{"formula": "Mg₃Co₂Si", "sg": "Fd3̄m", "xc": "r2SCAN meta-GGA", "net spin moment [μ_B/atom]": 0.00}